Calculated properties

Stillinger-Weber (force field) run on Zn5SSe3Te [R3m], (11-20) surface, 8.0 Å film finished: specific surface energy = 0.9 J m⁻²
HSEsol run on SrPdAuSn2 [P4/nmm], (100) surface, 4.7 Å film (remark: doubtful: it includes the strain energy of another functional's geometry) finished: specific surface energy = 0.8 J m⁻²
DFT-r2SCAN run on Ag2 Al2 La1 (100) [I4/mmm], 4.5 Å film finished: specific surface energy = 1.2 J m⁻²
PET-OMat-S (machine-learned potential) run on Au2 Cu1 Zn4 (0001) [R-3m], 13.6 Å film finished: specific surface energy = 0.7 J m⁻²
r2SCAN+SOC run on La2 Pd2 Sn1 (100) [P4/mbm], 7.8 Å film finished: specific surface energy = 1.1 J m⁻²
WC run on Si1 Ti8 (100) [I4/mmm], 17.2 Å film (remark: doubtful: it includes the strain energy of another functional's geometry) finished: specific surface energy = 2.3 J m⁻²
DFT-HSE06 run on Mg2 Si1 (010) [Pnma], 8.3 Å film (remark: doubtful: it includes the strain energy of another functional's geometry) finished: specific surface energy = 0.9 J m⁻²
DFT-PBEsol run on Ge4 La1 Ni2 Y1 (110) [Amm2], 5.9 Å film finished: specific surface energy = 1.3 J m⁻²
PET-OMat-S (machine-learned potential) run on Au1 Mg4 Pd1 Pt2 (10-10) [R-3m], 5.2 Å film finished: specific surface energy = 1.2 J m⁻²
r2SCAN+rVV10 run on SrCaCr2O8 [I-4m2], (100) surface, 7.4 Å film finished: specific surface energy = 0.4 J m⁻²
DFT-r2SCAN run on Ag1 Sc4 Zn1 (110) [P4/mmm], 6.9 Å film finished: specific surface energy = 1.2 J m⁻²
DFT-HSE06 run on Ru1 Ta3 (110) [Fm-3m], 4.5 Å film (remark: doubtful: it includes the strain energy of another functional's geometry) finished: specific surface energy = 2.6 J m⁻²